DFT results

When PbRa₂O₄ in I4/mmm, tetragonal is calculated with HSE, the calculated energy band gap is 2.18 eV.
In the lab, AgGaTe2 (I-42d) shows a band gap of 1.32 eV (chalcopyrite, 298 K, direct). We ran HSE on chalcopyrite silver gallium ditelluride and found that its calculated energy band gap is 1.24 eV.
We ran HSE on Co₅CuLi₄O₁₂ in C2/m, monoclinic and found that its calculated energy band gap is 1.05 eV.
We ran r²SCAN on SrNi2Zn in R-3m and found that its calculated energy band gap is 0.00 eV.